Calculated properties

Calculations on AgCu3Al8 [C222, #21] with MACE-MPA-0 (machine-learned potential) (remark: without LO-TO splitting) yield a highest optical phonon frequency at Γ of 310 cm⁻¹.

Calculations on MnSnCl6 [P312] with PBEsol+DMFT (remark: not the ground state) yield a maximum dynamically screened moment of a d shell in the paramagnetic state of 4.816 Bohr magnetons and an instantaneous d-shell moment (maximum over sites) of 4.835 Bohr magnetons.

Calculations on Sn2Ge5Te7 [R-3m] (-1% uniaxial strain along [0001]) with LDA yield a theoretical min. direct gap of 0.159 eV.

Calculations on WAl3 [I4/mmm, #139] with r²SCAN yield a density of 7.378 g cm⁻³, a mean nearest-neighbour distance of 2.693 Å, a lattice parameter a of 3.808 Å, a cell length c of 8.220 Å and an average distance from the W site to its 12 nearest neighbors of 2.765 Å.

With PBEsol+DMFT, we obtain for MnPt7 [Cmmm, #65] (-0.75% biaxial strain in the (001) plane) a maximum dynamically screened moment of a d shell in the paramagnetic state of 3.897 Bohr magnetons and an instantaneous d-shell moment (maximum over sites) of 4.011 Bohr magnetons.

Calculations on Mg2AgF5 [Cmcm, #63] (+2% biaxial strain in the (001) plane) with GGA-PBEsol yield a theoretical min. direct gap of 2.096 eV.

With HSE12s, we obtain for copper vanadium selenide (Cu3VSe4) [Pmn21, #31] a theoretical min. direct gap of 1.075 eV.

Calculations on ScTiCo2 [P4/mmm, #123] with GGA-PBEsol yield a V/N of 14 A^3/atom.